Simulation summary

When an O atom (bonded to 1 In, 1 Ga and 1 Zn; 2.86 Å from the defect) at interstitial H (charge -1; as a hydroxyl; nearest metals Ga at 2.4 Å, Ga at 2.5 Å, Zn at 2.5 Å, Ga at 2.8 Å and In at 2.8 Å) in InGaZnO4 (amorphous, quench rate = 3 K/ps) is calculated with HSE06 on r2SCAN geometries (remark: such values missed their lab check; a learned potential made the glass; the structure isn't a minimum in HSE06; metals trap two of the electrons, and in HSE06 such forms are almost never as stable as charge +1; includes a lasting rearrangement of the glass), the NQCC C_Q for ¹⁷O is 5.04 MHz.